Calculated properties

According to r2SCAN+U, orthorhombic Ca4Mn2O7 in Cmce has a shear modulus of 61.6 GPa, a Young's modulus of 157 GPa, a Poisson ratio of 0.28, a density of 3.92 g/cm³, a hydrostatic bulk modulus of 113 GPa and a universal anisotropy index of 0.87.